Calculated properties

HSE gives an Ag-for-Cd substitution in ordered Mg$_{0.75}$Cd$_{0.25}$Te (P-43m) (atomically ordered alloy) an E$_{ZPL}$ (electron capture, initial charge 0) of 2.23 eV, a lattice relaxation energy for electron capture by the 0 charge state of 0.24 eV, a mean phonon energy of the q → q − 1 electron-capture transition with q = 0 of 24 meV, a lower limit on the Huang–Rhys factor for electron capture by a center of charge 0 of 10.1, a classical barrier for electron capture by multiphonon emission at a center of charge 0 of 4.04 eV and a PL peak position for radiative electron capture by the 0 charge state of 1.98 eV. DD-RSH-CAM predicts that Fe on Al's site in rhombohedral LaAlO3 (R-3c) (remark: this method missed its lab check on levels) has a zero-phonon line for hole capture in charge state -1 of 4.81 eV, a Franck–Condon shift for hole capture at charge -1 of 1.13 eV, a ⟨ħω⟩ (h⁺ capture, initial q = -1) of 81 meV, a lower limit on the Huang–Rhys factor for hole capture by a center of charge -1 of 14.1, a classical energy barrier for hole capture by multiphonon emission at charge -1 of 2.99 eV and a photoluminescence peak energy for radiative recombination of a valence-band hole with the defect in charge state -1 of 3.68 eV. r²SCAN+rVV10 with HSE06 band edges gives a Mn interstitial in ordered AlSb$_{0.75}$As$_{0.25}$ (P-43m) (atomically ordered alloy) (remark: a lower state may be missing) a zero-phonon line for hole capture in charge state +1 of 0.83 eV, a Franck–Condon shift for hole capture at charge +1 of 0.11 eV, a ⟨ħω⟩ (h⁺ capture, initial q = +1) of 33 meV, a lower limit on the Huang–Rhys factor for hole capture by a center of charge +1 of 3.4, a classical energy barrier for hole capture by multiphonon emission at charge +1 of 1.15 eV and a FWHM at 300 K of the luminescence from hole capture by a centre of charge +1 of 0.19 eV. DD-RSH-CAM predicts that an Au-for-Y substitution in Y$_{3}$Al$_{5}$O$_{12}$ garnet has a zero-phonon line for hole capture in charge state -2 of 4.58 eV, a Franck–Condon shift for hole capture at charge -2 of 1.38 eV, a ⟨ħω⟩ (h⁺ capture, initial q = -2) of 56 meV, a lower limit on the Huang–Rhys factor for hole capture by a center of charge -2 of 24.4, a classical energy barrier for hole capture by multiphonon emission at charge -2 of 1.86 eV and a photoluminescence peak energy for radiative recombination of a valence-band hole with the defect in charge state -2 of 3.20 eV. r²SCAN with HSE06 band edges gives Re on Zn's site in MgZn7Se8 (F-43m) (an ordered alloy, on the 4b site with 4 Se neighbours at a mean 2.47 Å) an E$_{ZPL}$ (electron capture, initial charge +2) of 1.86 eV, a lattice relaxation energy for electron capture by the +2 charge state of 0.20 eV, a mean phonon energy of the q → q − 1 electron-capture transition with q = +2 of 23 meV, a lower limit on the Huang–Rhys factor for electron capture by a center of charge +2 of 8.6, a classical barrier for electron capture by multiphonon emission at a center of charge +2 of 3.44 eV and a PL band width W(300 K) for electron capture by the +2 state of 0.25 eV. r²SCAN with HSE06 band edges predicts that interstitial Mn in luzonite Ga3AlAs4 (P-43m) (an ordered alloy) (remark: a lower state may be missing) has a zero-phonon line for hole capture in charge state +1 of 1.05 eV, a Franck–Condon shift for hole capture at charge +1 of 0.51 eV and a FWHM at 300 K of the luminescence from hole capture by a centre of charge +1 of 0.39 eV. HSE predicts that a B-for-P substitution in ordered In$_{0.25}$Al$_{0.75}$P (P-43m) (atomically ordered alloy) has an E$_{ZPL}$ (electron capture, initial charge -1) of 1.24 eV, a lattice relaxation energy for electron capture by the -1 charge state of 0.30 eV, a mean phonon energy of the q → q − 1 electron-capture transition with q = -1 of 42 meV, a lower limit on the Huang–Rhys factor for electron capture by a center of charge -1 of 7.3, a classical barrier for electron capture by multiphonon emission at a center of charge -1 of 0.73 eV and a PL peak position for radiative electron capture by the -1 charge state of 0.94 eV. r²SCAN+rVV10 with HSE06 band edges gives a Mn interstitial in ordered GeSe$_{0.75}$S$_{0.25}$ (P-1) (atomically ordered alloy) (remark: a lower state may be missing) an E$_{ZPL}$ (electron capture, initial charge +2) of 0.79 eV. HSE gives a Ti-for-Ga substitution in ordered Ga$_{0.75}$Al$_{0.25}$P (P-43m) (atomically ordered alloy) (remark: this method missed its lab check on levels) an E$_{ZPL}$ (electron capture, initial charge +1) of 1.63 eV, a lattice relaxation energy for electron capture by the +1 charge state of 0.17 eV, a mean phonon energy of the q → q − 1 electron-capture transition with q = +1 of 42 meV, a lower limit on the Huang–Rhys factor for electron capture by a center of charge +1 of 4.1, a classical barrier for electron capture by multiphonon emission at a center of charge +1 of 3.12 eV and a PL peak position for radiative electron capture by the +1 charge state of 1.46 eV. HSE gives Pt on In's site in InAl7N8 (Cm) (an ordered alloy) a zero-phonon line for hole capture in charge state -1 of 2.74 eV, a Franck–Condon shift for hole capture at charge -1 of 0.71 eV, a ⟨ħω⟩ (h⁺ capture, initial q = -1) of 59 meV, a lower limit on the Huang–Rhys factor for hole capture by a center of charge -1 of 12.2, a classical energy barrier for hole capture by multiphonon emission at charge -1 of 1.44 eV and a photoluminescence peak energy for radiative recombination of a valence-band hole with the defect in charge state -1 of 2.03 eV. HSE predicts that interstitial P in MgZn3Se4 (P-43m) (an ordered alloy) (remark: a lower state may be missing; a charge may not be stable; this method missed its lab check on levels) has a zero-phonon line for hole capture in charge state 0 of 1.61 eV and a Franck–Condon shift for hole capture at charge 0 of 1.37 eV. DD-RSH-CAM predicts that a Li-for-Mo substitution in 2H-molybdenum(IV) telluride has an E$_{ZPL}$ (electron capture, initial charge 0) of 0.85 eV, a lattice relaxation energy for electron capture by the 0 charge state of 0.11 eV, a mean phonon energy of the q → q − 1 electron-capture transition with q = 0 of 20 meV, a lower limit on the Huang–Rhys factor for electron capture by a center of charge 0 of 5.5, a classical barrier for electron capture by multiphonon emission at a center of charge 0 of 1.26 eV and a PL peak position for radiative electron capture by the 0 charge state of 0.74 eV. HSE predicts that a Na-for-Al substitution in ordered In$_{0.5}$Al$_{0.5}$P (P-4m2) has an E$_{ZPL}$ (electron capture, initial charge -1) of 1.60 eV, a lattice relaxation energy for electron capture by the -1 charge state of 0.33 eV, a mean phonon energy of the q → q − 1 electron-capture transition with q = -1 of 29 meV, a lower limit on the Huang–Rhys factor for electron capture by a center of charge -1 of 11.2, a classical barrier for electron capture by multiphonon emission at a center of charge -1 of 1.25 eV and a PL peak position for radiative electron capture by the -1 charge state of 1.28 eV. r²SCAN+rVV10 with HSE06 band edges predicts that a Bi-for-Ga substitution in ordered Ga$_{0.5}$Al$_{0.5}$Sb (P-4m2) (atomically ordered alloy) has an E$_{ZPL}$ (electron capture, initial charge +1) of 0.58 eV, a lattice relaxation energy for electron capture by the +1 charge state of 0.08 eV and a PL band width W(300 K) for electron capture by the +1 state of 0.16 eV. r²SCAN with HSE06 band edges predicts that a Ba-for-Te substitution in α-tellurium(IV) oxide has an E$_{ZPL}$ (electron capture, initial charge 0) of 2.58 eV, a lattice relaxation energy for electron capture by the 0 charge state of 1.42 eV, a mean phonon energy of the q → q − 1 electron-capture transition with q = 0 of 60 meV, a lower limit on the Huang–Rhys factor for electron capture by a center of charge 0 of 23.5, a classical barrier for electron capture by multiphonon emission at a center of charge 0 of 0.24 eV and a PL band width W(300 K) for electron capture by the 0 state of 0.76 eV. DD-RSH-CAM predicts that Ce on Al's site in GaAl7N8 (Cm) (an ordered alloy, on the 4b site with 4 N neighbours at a mean 1.89 Å) (remark: not checked against measurements) has a zero-phonon line for hole capture in charge state 0 of 3.22 eV, a Franck–Condon shift for hole capture at charge 0 of 0.87 eV, a ⟨ħω⟩ (h⁺ capture, initial q = 0) of 83 meV, a lower limit on the Huang–Rhys factor for hole capture by a center of charge 0 of 10.4, a classical energy barrier for hole capture by multiphonon emission at charge 0 of 1.60 eV and a photoluminescence peak energy for radiative recombination of a valence-band hole with the defect in charge state 0 of 2.35 eV. HSE predicts that a Nb-for-Ge substitution in alpha-germanium(II) selenide has an E$_{ZPL}$ (electron capture, initial charge +1) of 0.89 eV, a lattice relaxation energy for electron capture by the +1 charge state of 0.60 eV, a mean phonon energy of the q → q − 1 electron-capture transition with q = +1 of 11 meV, a lower limit on the Huang–Rhys factor for electron capture by a center of charge +1 of 56.1 and a classical barrier for electron capture by multiphonon emission at a center of charge +1 of 0.04 eV. DD-RSH-CAM predicts that an Au-for-B substitution in boron nitride (BN) (F-43m) has an E$_{ZPL}$ (electron capture, initial charge 0) of 3.41 eV, a lattice relaxation energy for electron capture by the 0 charge state of 0.47 eV, a mean phonon energy of the q → q − 1 electron-capture transition with q = 0 of 123 meV, a lower limit on the Huang–Rhys factor for electron capture by a center of charge 0 of 3.8, a classical barrier for electron capture by multiphonon emission at a center of charge 0 of 4.66 eV and a PL peak position for radiative electron capture by the 0 charge state of 2.94 eV. DD-RSH-CAM predicts that a Ni interstitial in zircon-type ZrSiO$_{4}$ (remark: a lower state may be missing; this method missed its lab check on levels) has a zero-phonon line for hole capture in charge state +1 of 5.58 eV, a Franck–Condon shift for hole capture at charge +1 of 1.47 eV, a ⟨ħω⟩ (h⁺ capture, initial q = +1) of 67 meV, a lower limit on the Huang–Rhys factor for hole capture by a center of charge +1 of 21.9, a classical energy barrier for hole capture by multiphonon emission at charge +1 of 2.87 eV and a photoluminescence peak energy for radiative recombination of a valence-band hole with the defect in charge state +1 of 4.11 eV. DD-RSH-CAM gives a Pd-for-Mg substitution in ordered Mg$_{0.5}$Zn$_{0.5}$Se (P-4m2) (atomically ordered alloy) a zero-phonon line for hole capture in charge state -1 of 1.92 eV, a Franck–Condon shift for hole capture at charge -1 of 0.34 eV, a ⟨ħω⟩ (h⁺ capture, initial q = -1) of 25 meV, a lower limit on the Huang–Rhys factor for hole capture by a center of charge -1 of 13.7, a classical energy barrier for hole capture by multiphonon emission at charge -1 of 1.81 eV and a photoluminescence peak energy for radiative recombination of a valence-band hole with the defect in charge state -1 of 1.57 eV. DD-RSH-CAM gives a Mo interstitial in 2H-tungsten(IV) selenide (remark: a lower state may be missing; this method missed its lab check on levels) an E$_{ZPL}$ (electron capture, initial charge +2) of 1.06 eV, a lattice relaxation energy for electron capture by the +2 charge state of 0.07 eV, a PL peak position for radiative electron capture by the +2 charge state of 0.99 eV and a PL band width W(300 K) for electron capture by the +2 state of 0.14 eV.